DFT results

formula & space group & theory & V/N [Å^3/atom] \\
\hline
tetragonal Pb5Al24Mn18 & P4/mmm & r2SCAN & 15.9 \\